tetragonal Al₂Ru in P4/mmm by r2SCAN+SOC → formation energy per atom -0.55 eV/atom
monoclinic Bi₄AuAg₃Ca₂Ba₂ in Cm by r2SCAN (remark: doubtful: it includes the strain energy of another functional's geometry) → formation energy per atom -0.75 eV/atom
orthorhombic Bi₃Ru₅CoMn₃ in Imm2 by PBEsol → formation energy per atom 0.29 eV/atom
orthorhombic AgPdNb₄ in Cmmm by PBEsol → formation energy per atom -0.10 eV/atom
HgIn2Se4 in P-42m by HSE06 → formation energy per atom -0.58 eV/atom
monoclinic CaN₂Cl₂ in C2/m by rVV10 → formation energy per atom -1.59 eV/atom
Pd2AgSn2 in P3m1 by HSE06 (remark: doubtful: it includes the strain energy of another functional's geometry) → formation energy per atom -0.48 eV/atom
orthorhombic TiTaSi₂ in Pmn2₁ by LDA (remark: doubtful: it includes the strain energy of another functional's geometry) → formation energy per atom -0.67 eV/atom
hexagonal Zn₂Sc in P6/mmm by RPA@r2SCAN → formation energy per atom -0.35 eV/atom
monoclinic Sn₃ZrTe₈ in P2/m by LDA → formation energy per atom -0.26 eV/atom
tetragonal NiZrHf₂ in P4/mmm by PBEsol → formation energy per atom -0.23 eV/atom
trigonal Mn₃LiS₄F₂ in P3̄m1 by rVV10 → formation energy per atom -1.24 eV/atom